Computed values

[r²SCAN] m-HfO₂, complex formed by a vacant O site and O-site C, charge +4, at a 4-fold site of O and a 3-fold site of O, C1 symmetry, local vibrational mode: the only one (remark: its lab check passed, but had no case like this): harmonic vibrational frequency shift on substituting ¹³C for the defect's ¹²C = -27.4 cm-1
[HSE06] m-ZrO₂, Zr-site Bi, lowest formation energy configuration for each q (remark: not checked against measurements): ΔE^f (q = -1, EF = Ev, hydrostatic, ΔV/V0 = -1.5%) = 215 meV, ΔE^f (q = -1, EF = Ev, hydrostatic, ΔV/V0 = +1.5%) = -212 meV, formation energy at -2% (001) biaxial strain relative to the unstrained crystal, charge state -1, Fermi level at the valence band maximum = 444 meV, formation energy at +2% (001) biaxial strain relative to the unstrained crystal, charge state -1, Fermi level at the valence band maximum = -413 meV, ΔEf (q = -1, EF = E_VBM) at -1% strain under uniaxial stress along [100] = 92 meV, ΔEf (q = -1, EF = E_VBM) at +1% strain under uniaxial stress along [100] = -97 meV
[HSE06] α-quartz SiO2 (space group P3221), B on Si's site next to C on O's site, charge 0, spin 1/2, about C1 symmetry, nucleus: O with 1 B at 1.36 Å and 1 Si at 1.62 Å, 2.55 Å from the atom with the most spin: ¹⁷O Fermi contact term = -8.52 MHz, axial component of the ¹⁷O hyperfine tensor, (A∥ − A_iso)/2 = -3.46 MHz, ¹⁷O NQCC = -5.31 MHz, ηQ = 0.60, net spin within the atom's Voronoi cell = 0.019 electrons, s-orbital spin population in the atom's PAW sphere = 0.001 electrons
[r2SCAN ΔSCF] amorphous InGaZnO₄ with a low mass density of 5.53 g cm⁻³, Zn atom (with a share of the trapped electrons; neighbours O at 1.90 and 1.94 Å; nearest metal In at 2.61 Å; 2.83 Å from the defect) at an O vacancy holding one H (charge -1; as H on metal; the missing O was bonded to 1 Ga and 2 Zn; nearest metals Ga at 1.6 Å, Zn at 2.4 Å, Zn at 2.8 Å, Zn at 3.3 Å and Ga at 3.3 Å) (remark: not checked against measurements; a learned potential made the glass; metals trap two of the electrons, and in HSE06 such forms are almost never as stable as charge +1; without the cell's charged background, about 0.2 eV higher per unit of positive charge): EB(Zn 2p) − ⟨EB(Zn 2p, defect-free film)⟩ = 0.43 eV
[RPBE on r2SCAN geometries] tantalum vacancy defect in the amorphous phase of TaN, mean across local environments, one per site (remark: not checked against measurements; a learned potential made the glass; sites were chosen for an easy hop of the host's atom): formation energy referenced to bulk Ta = 1.53 eV
[HSE06 on r2SCAN+rVV10 geometries] a free-standing (001) film of 6 cation layers cut from monoclinic (P21/c) Hf0.5Zr0.5O2, Hf and Zr in alternate planes, with 1 HCl taken up on each face per 27 Å² cell (remark: this method missed its lab check; sensitive to the arrangement of H; the k-mesh can miss a band edge): IE from the bulk valence band edge (higher-E_vac face) = 8.87 eV, ionisation potential from the bulk valence band maximum at the lower-vacuum-level face = 8.18 eV
[r²SCAN] wurtzite-structure GaN with 4.17% of its cation sites occupied by Yb, zero external stress, random alloy modelled by one Ga₄₆Yb₂N₄₈ SQS (remark: not checked against measurements): static dielectric constant perpendicular to c at fixed strain = 9.78, ε∥(0) for E ∥ c at fixed strain = 10.89
[r²SCAN] hafnon (HfSiO₄), vacant Si site, net spin moment: 1 μB for charge -1, 2 μB for charge -2, metastable defect configuration for charge -1 (remark: may be a broken-symmetry spin state; one charge is never the lowest (negative U); the spin is unsure; such values missed their lab check): full width at half maximum of the emission band at 0 K for electron capture at charge -1 = 0.44 eV